First-principles data

When the reaction TiCpCl3* + H* → TiCpCl2* + HCl* on Al-terminated γ-TiAl(110) is calculated with rev-vdW-DF2 (remark: this method puts whole depositions too far uphill), the reaction energy for separately adsorbed reactants and products is 0.79 eV.
When an O atom (bonded to 3 In and 1 Ga; 3.63 Å from the defect) at interstitial H (charge -1; as a hydroxyl; nearest metals In at 2.6 Å, In at 2.7 Å, Ga at 2.9 Å, Ga at 3.0 Å and Ga at 3.2 Å) in a-In-Ga-O (cation ratio In:Ga = 1:2) is calculated with r2SCAN (remark: such values missed their lab check; a learned potential made the glass; metals trap two of the electrons, and in HSE06 such forms are almost never as stable as charge +1; includes a lasting rearrangement of the glass), the nuclear quadrupole coupling constant C_Q of ¹⁷O is 2.45 MHz and the η (EFG) is 0.62.
When the dissociation of MoOCl(OH) into MoO(OH) and Cl in the gas phase is calculated with ωB97M-V//ωB97X-D3(BJ) (remark: not checked against measurements), the bond strength (BDE, 0 K) is 4.35 eV.
We ran rev-vdW-DF2 on the surface reaction H2O_ads → OH_ads + H_ads on single-crystal Pt(111) and found that its O-H separation at the saddle point for the dissociating bond is 1.67 angstrom, its magnitude of the imaginary vibrational wavenumber at the saddle point, slab kept rigid is 410 1/cm, its net Bader charge of the adsorbate at the transition state is -0.16 e and its ZPE(TS) − ZPE(reactant state) is -0.14 eV.
We ran RPBE on r²SCAN geometries on Al diffusing interstitially in tantalum carbide (Fm-3m) (remark: not checked against measurements) and found that its migration barrier in all three dimensions is 2.36 eV and its E_sol of Al at the highest saddle point (μ_Al = E_bulk) is 10.35 eV.
When a surface N atom (bonded to 2 H and Ga; accepting 2 H bonds from N, donating 2 H bonds to N; level with the surface's top heavy atom; one of 9 alike) of GaN(0001), with NH2 on three in four of the top Ga atoms and NH3 on the rest is calculated with PBEsol ΔSCF on r²SCAN+rVV10 geometries (remark: its lab check passed, but had no case like this; the slab has an unscreened polarization field; the slab's own field lowers the top's lines by roughly 0.2 eV against the substrate's), the ΔBE(N 1s) vs. the substrate peak is 0.76 eV.
When α-MoO3(010) following HF adsorption on the bare surface to θ = 5.4 nm⁻² (lateral cell area of 1.29 nm²) is calculated with r²SCAN+rVV10 (remark: a rebuilt layer, which a real surface needn't reach; from a provisional projection; the slab may be too thin), the mean ICOHP per H-O bond, added H with 1 O neighbors is -8.86 eV and the ICOBI bond index of the H–O bonds, averaged over added H with O coordination number 1 is 0.69.
We ran transition-state theory on RPBE with r²SCAN+rVV10's prefactor on a single Cu adatom at an Al-substituted B-type step of Cu(111), with every second edge atom replaced by Al (remark: the same calculation in r2SCAN+rVV10 missed its lab check on barriers; the added element's arrangement is assumed; the prefactor is assumed, and may be tenfold off) and found that its single-path rate of adatom descent at the step via atomic exchange at 25 °C is 7.5e+09 s⁻¹, its single-path rate of adatom descent at the step via atomic exchange at 100 °C is 2.3e+10 s⁻¹ and its single-path rate of adatom descent at the step via atomic exchange at 250 °C is 8.4e+10 s⁻¹.
When the gas-phase protolysis NiCp2 + N2H4 → Ni(NH2NH)Cp + CpH is calculated with ωB97M-V//ωB97X-D3(BJ) (remark: this method missed its lab check on activation energies), the activation enthalpy ΔH‡ at 298 K for the triplet pathway from isolated reactants is 132.5 kJ mol⁻¹.
We ran BEEF-vdW on rev-vdW-DF2 geometries on an ordered monolayer of the amine C18H39N (R-NH2 → RNH2*, R = octadecyl) on bare monoclinic WO3(001) substrate (coverage 3.69 molecules nm⁻², 2 per surface cell) (remark: this kind of calculation missed its lab check; such changes were mostly too negative) and found that its ΔΦ (vacuum level shift, no band bending) is -1.96 eV.
We ran r2SCAN on an O atom (bonded to 2 In, 1 Ga and 1 Zn; 2.55 Å from the defect) at an O vacancy holding one H (charge +1; as H on metal; the missing O was bonded to 3 In and 1 Ga; nearest metals In at 1.9 Å, In at 2.5 Å, In at 2.6 Å, Ga at 2.7 Å and Zn at 3.0 Å) in amorphous InGaZnO_x (In/Ga/Zn molar ratio 1/2/1) (remark: not checked against measurements; a learned potential made the glass; includes a lasting rearrangement of the glass; without the cell's charged background, about 0.2 eV higher per unit of positive charge; with the core hole its sign may differ) and found that its O 1s BE shift (initial state only) vs. mean O BE of the defect-free film is 0.64 eV and its change in the atom's initial-state O 1s binding energy on introducing the defect is 0.06 eV.
When the gas-phase dissociation RuO3 → RuO2 + O is calculated with B2GP-PLYP-D3(BJ)//ωB97X-D3(BJ) (remark: not checked against measurements), the bond strength (BDE, 0 K) is 4.80 eV.
We ran HSE06 on Sb on Si's site in α-quartz SiO2 (P3221) (net spin 1 μB at charge 0 and 0 μB at charge -1, in a metastable form at charge 0) and found that its generalised configuration coordinate offset ΔQ between the 0 and -1 charge states is 4.09 amu^½ Å and its largest atomic displacement between the 0 and -1 charge states is 0.28 angstrom.
When an O atom (bonded to 1 In and 3 Zn; 2.53 Å from the defect) at an O vacancy holding two H (charge 0; as two H on metals; the missing O was bonded to 4 In; nearest metals In at 2.1 Å, In at 2.2 Å, In at 2.2 Å, In at 2.3 Å and Zn at 3.5 Å) in a-In-Zn-O (cation ratio In:Zn = 1:1) is calculated with LAK on r²SCAN geometries (remark: such values missed their lab check; a learned potential made the glass; the sign means little, as η is near 1), the nuclear quadrupole coupling constant C_Q of ¹⁷O is 2.69 MHz.
When the surface reaction CH3CHCH2_ads → CH2CHCH2_ads + H_ads on single-crystal Ir(111) is calculated with rev-vdW-DF2, the C-H separation at the saddle point for the dissociating bond is 1.45 angstrom, the magnitude of the imaginary vibrational wavenumber at the saddle point, slab kept rigid is 746 1/cm, the net Bader charge of the adsorbate at the transition state is 0.07 e and the ZPE(TS) − ZPE(reactant state) is -0.11 eV.
We ran HSE06 on r²SCAN geometries on an O atom (bonded to 2 In and 1 Ga; 3.43 Å from the defect) at an O vacancy (charge +2; the missing O was bonded to 1 In, 2 Ga and 1 Zn; nearest metals Zn at 2.0 Å, In at 2.1 Å, Ga at 2.2 Å, Ga at 2.3 Å and In at 3.7 Å) in amorphous InGaZnO_x (In/Ga/Zn molar ratio 3/1/2) (remark: such values missed their lab check; a learned potential made the glass; includes a lasting rearrangement of the glass) and found that its nuclear quadrupole coupling constant C_Q of ¹⁷O is 5.42 MHz.
When the Hf self-interstitial in monoclinic hafnia (N↑ − N↓ equivalent to 1 μB at q = +1 and 0 μB at q = 0, higher-lying local minimum at q = +1) is calculated with DD-r²SCAN (remark: such values missed their lab check), the emission bandwidth at 0 K for electron capture by a center of charge +1 is 0.42 eV.
When a single Ga interstitial in H-free a-SiOC containing 9% C (q = +2 e, Fermi level in mid-gap, arithmetic mean over the global-minimum sites of the cells) is calculated with r2SCAN (remark: not checked against measurements; the glass is a bond-switching model; charge or spin leaves the guest in some cells), the heat of solution relative to bulk Ga is 3.30 eV and the solution energy relative to a free Ga atom is 0.46 eV.
When an O atom (bonded to 1 In and 2 Ga; 2.92 Å from the defect) at an O vacancy (charge +2; the missing O was bonded to 1 In and 2 Ga; nearest metals Ga at 1.9 Å, In at 2.5 Å, Ga at 2.7 Å, In at 3.4 Å and Ga at 3.5 Å) in amorphous In-Ga oxide (In:Ga = 1:1) is calculated with LAK on r²SCAN geometries (remark: such values missed their lab check; a learned potential made the glass; includes a lasting rearrangement of the glass), the nuclear quadrupole coupling constant C_Q of ¹⁷O is 3.87 MHz.
We ran DD-r²SCAN on a Pt-for-Zr substitution in monoclinic zirconium dioxide (P2_1/c) (energetically preferred configuration in each charge state) (remark: not checked against measurements) and found that its lowest principal value of the elastic dipole tensor for q = -2, EF = E_VBM (positive = expansive) is -1.2 eV, its P2 (principal elastic dipole components ordered P1 ≤ P2 ≤ P3, positive = expansive), q = -2, EF = E_VBM is 9.1 eV and its maximum eigenvalue of the elastic dipole tensor Pij for q = -2 and EF = E_VBM (positive = expansive) is 13.1 eV.
When HfO2 with the monoclinic P21/c structure and dual cation substitution by Sc (6.25%) and W (3.12%) (zero pressure, one Hf29Sc2WO64 SQS) is calculated with PBEsol (remark: not checked against measurements), the orientationally averaged ε∞ is 5.05.
We ran RPBE//rev-vdW-DF2 on the reaction Mo(NH2)F2* + H* → Mo(NH2)F* + HF* on Mo/N-terminated β-Mo2N(001) (remark: this method puts whole depositions too far uphill) and found that its reaction energy for separately adsorbed reactants and products is 1.37 eV.
When Cu3Sn (P6_3/mmc) is calculated with LAK (remark: not checked against measurements), the specific Sharvin conductance, (0001) plane is 0.712 ×10¹⁵ S/m², the specific Sharvin conductance, (10-10) plane is 0.746 ×10¹⁵ S/m², the specific Sharvin conductance, (11-20) plane is 0.767 ×10¹⁵ S/m², the specific Sharvin conductance, (10-11) plane is 0.774 ×10¹⁵ S/m² and the direction-averaged specific Sharvin conductance is 0.763 ×10¹⁵ S/m².
We ran LAK on r²SCAN geometries on an O atom (bonded to 2 In, 1 Ga and 1 Zn; 2.72 Å from the defect) at an O vacancy holding one H (charge -1; as H on metal; the missing O was bonded to 3 In and 1 Zn; nearest metals Zn at 1.6 Å, In at 2.0 Å, In at 2.3 Å, In at 2.5 Å and Ga at 3.6 Å) in amorphous InGaZnO4 (remark: such values missed their lab check; a learned potential made the glass; metals trap two of the electrons, and in HSE06 such forms are almost never as stable as charge +1) and found that its nuclear quadrupole coupling constant C_Q of ¹⁷O is 2.30 MHz.